First-principles data

* MgSi2B6 (space group R3m, rhombohedral): r2SCAN meta-GGA formation energy per atom 0.0 eV/atom
* Si7C (space group P-43m, cubic): Boltzmann transport at a constant relaxation time (r²SCAN's bands fitted to HSE06's, with spin-orbit coupling) maximum n-type power factor at 300 K (τ = 10 fs) 1.9 μW/(cm K²), (S²σ)_max for electron doping along the highest-PF axis (CRTA, τ = 10 fs, T = 300 K) 1.9 μW/(cm K²), peak thermoelectric power factor (PF) for holes at 300 K with a constant relaxation time of 10 fs 12.5 μW/(cm K²), maximum p-type power factor along the best axis at 300 K (τ = 10 fs) 12.5 μW/(cm K²), Seebeck coefficient α (no doping, 300 K) -44 μV/K, n-type conductivity mass at 300 K and a doping level of 10²⁰ cm⁻³ 0.29 m₀
* WAl2C2 (space group P63/mmc, hexagonal), NSP calculation: HSE06 hybrid DFT ρ 7.82 g/cm³
* InTaWAsSe2 (space group P3m1, trigonal): r²SCAN+rVV10 ρ 9.36 g/cm³, cohesive energy 5.11 eV/atom, density of states at the Fermi level 0.24 per eV per atom
* Li3CuZn2Ge2 (space group P-4m2, tetragonal): r2SCAN meta-GGA cell volume per atom 14 Å³ per atom
* Cs4FeRuO6 (space group P2/c): HSE06 hybrid DFT (remark: without scattering by spins) phonon thermal conductivity along a at 300 K from the BTE with HSE06 force constants 0.45 W/m·K, HSE06 phonon thermal conductivity in the b direction at 300 K from Boltzmann transport theory 0.38 W/m·K, c-axis κ_l at T = 300 K obtained by solving the BTE at the HSE06 level 0.88 W/m·K, average isotopically pure lattice thermal conductivity at 300 K (BTE, HSE06) 0.57 W/m·K, HSE06 BTE lattice thermal conductivity κ_L in the best-conducting direction at 300 K 0.88 W/m·K
* La2Si2As2P3H (space group P21, monoclinic): HSE06 hybrid DFT calculated energy band gap 0.9 eV
* Sc3ZrC2N2 (space group P4/mmm): r2SCAN meta-GGA shear modulus μ 140 GPa, tensile modulus 340 GPa
* CsScP2S6 (space group P312, trigonal): r²SCAN+rVV10 ρ 2.48 g/cm³, energy above the lowest-energy combination of other phases -3 meV/atom, cohesive energy 4.12 eV/atom
* CsRbSiO3(010) (space group C2/m, monoclinic): r2SCAN meta-GGA surface energy γ 0.2 J/m²
* Mg6NbO8 (space group Cmmm): r²SCAN with independent particles and G0W0's gap, at 589 nm optical birefringence at λ = 589 nm (provided ħω is below the direct bandgap) 0.275, sub-direct-gap refractive index n(589 nm) 1.90
* alpha-tungsten carbide: r2SCAN meta-GGA electrical resistivity of a square nanowire 8 nm wide at 300 K (r2SCAN) 39.6 μΩ cm
* Ca3Ta4O12F2 (space group R-3m): r2SCAN meta-GGA bulk elastic modulus 144 GPa
* Ga19P7Se13 (space group Cm, monoclinic): r²SCAN+rVV10 formation energy per atom -0.6 eV/atom
* ZnNb4S8 (space group F-43m, cubic): HSE06 hybrid DFT calculated energy band gap 0.5 eV
* CoMn4N5(100) (space group I4/m, tetragonal): r2SCAN meta-GGA vacuum work function 4.0 eV